First-principles data

1. a Si dangling bond (backed by three Si) near the interface of SiO2 on Si0.75Ge0.25(001) strained to Si, 0.8 Å into the Si0.75Ge0.25 from interface 2, total charge +1, reaction: Si-H → bare Si + H on a nearby anion: HISS (remark: one path at one site in one model; the same calculation in HSE06 missed its lab check) final-state energy relative to the neutral passivated site and a hole at the valence-band top of Si<sub>0.75</sub>Ge<sub>0.25</sub> 2.13 eV